At the r2SCAN level, Ba2TlTeO6 in R-3, no. 148 shows a V/N of 15.8 Å^3/atom.

According to r2SCAN+U, MoKO3 in Pm-3m, no. 221 has a V/N of 12.2 Å^3/atom.

At the r2SCAN level, caesium tellurite in P321, no. 150 shows a V/N of 26.6 Å^3/atom.

According to r2SCAN+rVV10, NdLiS2 in R-3m, no. 166 has a V/N of 21.9 Å^3/atom.

At the r2SCAN level, V2LiKO6 in C2/c, no. 15 shows a V/N of 13.8 Å^3/atom.

At the r2SCAN level, Hf6C in P-31m shows a V/N of 20.2 Å^3/atom.

According to r2SCAN, IrSiSb in Pmn21, no. 31 has a V/N of 18.5 Å^3/atom.

At the r2SCAN level, SiB2O5 in P-6 shows a V/N of 22.6 Å^3/atom.

According to r2SCAN, Ir2SrGe2 in I4/mmm, no. 139 has a V/N of 19.0 Å^3/atom.

At the r2SCAN level, RhCoGe2 in Pmn21, no. 31 shows a V/N of 14.2 Å^3/atom.

According to r2SCAN, Ru2Er7Po2 in Imm2, no. 44 has a V/N of 26.7 Å^3/atom.

At the r2SCAN level, CsNaCdO2 in C2/m shows a V/N of 20.2 Å^3/atom.